DFT results

trigonal Zr6AlTe2 in P31m, #157, Se substituting for Te, 1/6 substitution; r2SCAN-L (remark: doubtful: it includes the strain energy of another functional's geometry); ΔE_sub -0.4 eV